Calculated properties

| formula | case | functional | remark | assigned motion's contribution to the vibrational band [%] |
|---|---|---|---|---|
| β-Si<sub>3</sub>N<sub>4</sub>(0001) (NH<sub>2</sub>: 6.0 nm⁻², NH: 6.0 nm⁻²) | band of the bend of NH bonded to two Si (the lower in wavenumber of 2 such; one mode per cell) at the reacting site before the step N-H* + Ru(EtCp)(dmpd) → N-Ru(EtCp)* + Hdmpd (dmpd = 2,4-dimethylpentadienyl), cell area 1.5 nm² | r²SCAN+rVV10 | less sure, as it couples to atoms that were held | 78 |
| ruthenium(0001) carrying a quarter monolayer of oxygen in hcp hollows, (2×2) | band of the bend of CH bonded to two C and Pt (mixed with the C-C stretch of CH bonded to two C and Pt; antisymmetric deformation of CH3 bonded to Pt; the highest in wavenumber of 5 such; one mode per cell) at the reacting site after the step Pt(MeCp)Me3 → C9H15Pt* + H* (Pt(MeCp)Me3 dissociates at a C-H bond of the ring's methyl), cell area 1.0 nm² | r²SCAN+rVV10 | the product may have lower forms | 46 |
| otherwise H-covered Si(110) | band of the symmetric Si-Cl stretch of Cl bonded to Si (mixed with the Si-Si stretch of SiH bonded to two Cl and Si; one mode per cell) at the reacting site after the step SiHCl3(g) → SiHCl2* + Cl* (at two bonded surface atoms (bare Si and bare Si)), 1.3 nm² cell | r²SCAN+rVV10 | the product may have lower forms | 73 |
| bare Ir(111) | band of the bend of CH bonded to two C and Co (mixed with the C-C stretch of CH bonded to two C and Co; the 4th highest in wavenumber of 6 such; 2 modes per cell) at the reacting site after the step CoCp(CO)2 → Co(C5H5)(CO)* + CO*, 1.0 nm² cell | r²SCAN+rVV10 | the product may have lower forms | 56 |
| amorphous SiO<sub>2</sub> with a surface OH density of 4.1 nm⁻² | band of the bend of OH bonded to Si (mixed with the Si-O stretch of O bonded to Hf and Si; Si-O stretch of OH bonded to Si; the higher in wavenumber of 2 such; one mode per cell) at the reacting site after the step O-H* + (O)2Hf(C5H5)(NMe2)* → (O)3Hf(C5H5)* + HNMe2 (earlier: HfCp(NMe2)3 binds at O-H and loses NMe2 as HNMe2, then the grafted group loses NMe2 as HNMe2 to another O-H), cell area 1.5 nm² | r²SCAN+rVV10 | one small patch, and a learned potential made the glass; the product may have lower forms | 26 |
| W(110) covered by half a monolayer of O in 3-fold hollow sites with (2×1) periodicity | band of the rock of CH3 bonded to Si (mixed with the antisymmetric Si-C stretch of CH3 bonded to Si; the 2nd highest in wavenumber of 3 such; 2 modes per cell) at the reacting site after the step SiMe3(NMe2) → SiMe3* + NMe2*, cell area 1.1 nm² | r²SCAN+rVV10 | the product may have lower forms | 51 |
| amorphous InGaZnO<sub>4</sub> with a surface OH density of 6.9 nm⁻² | band of the wag of SiH2 bonded to N and O (one mode per cell) at the reacting site before the step O-SiH2(NHtBu)* + H2O → O-SiH2(OH)* + tBuNH2 (earlier: SiH2(NHtBu)2 binds at O-H and loses NHtBu as tBuNH2), cell area 1.2 nm² | r²SCAN+rVV10 | one small patch, and a learned potential made the glass | 79 |
| hydroxylated MgO(111), with 13.1 bridging OH per nm² | band of the symmetric Hf-N stretch of N bonded to two C and Hf (one mode per cell) at the reacting site after the step O-H* + Hf(NMe2)4 → O-Hf(NMe2)3* + HNMe2, 0.9 nm² cell | r²SCAN+rVV10 | the product may have lower forms; less sure, as it couples to atoms that were held | 16 |
| bare Au(111) | band of the rock of CH3 bonded to N (mixed with the antisymmetric N-C stretch of CH3 bonded to N; the 4th highest in wavenumber of 4 such; one mode per cell) at the reacting site after the step SiMe3(NMe2) → SiMe3* + NMe2*, 1.2 nm² cell | r²SCAN+rVV10 | the real surface's full reconstruction is left out; the product may have lower forms | 52 |
| clean Rh(111) | band of the rock of CH3 bonded to N (the highest in wavenumber of 3 such; one mode per cell) at the reacting site before the step NMe2* + H* → HNMe2 (earlier: HNMe2 dissociates at a bond to H), cell area 1.0 nm² | r²SCAN+rVV10 | - | 74 |
| hydroxylated α-Al<sub>2</sub>O<sub>3</sub>(0001) surface with 15.3 bridging OH groups per nm² | band of the antisymmetric Si-C stretch of CH3 bonded to Si (mixed with the rock of CH3 bonded to Si; 2 modes per cell) at the reacting site after the step O-H* + SiMe3Cl → O-SiMe3* + HCl, cell area 1.4 nm² | r²SCAN+rVV10 | the product may have lower forms | 65 |
| OH-covered monoclinic HfO<sub>2</sub>(-111) (2.3 terminal OH nm⁻², 2.3 bridging OH nm⁻²) | band of the Hf-O stretch of O bonded to Hf and Mo (mixed with the skeletal bend at Mo bonded to four F and three O; symmetric Mo-F stretch of F bonded to Hf and Mo; one mode per cell) at the reacting site after the step O-MoF5* + H2O → O-MoF4(OH)* + HF (earlier: MoF6 binds at O-H and loses F as HF), cell area 1.3 nm² | r²SCAN+rVV10 | other bonds also changed, which the equation doesn't show; the product may have lower forms; less sure, as it couples to atoms that were held | 21 |
| clean Mo(110) | band of the up-and-down vibration of H bonded to three Mo (mixed with the in-plane vibration of H bonded to three Mo; the higher in wavenumber of 2 such; one mode per cell) at the reacting site before the step SiH2* → SiH* + H* (earlier: SiH4 dissociates at its bond to H, then the fragment gives H to the face), cell area 1.1 nm² | r²SCAN+rVV10 | - | 65 |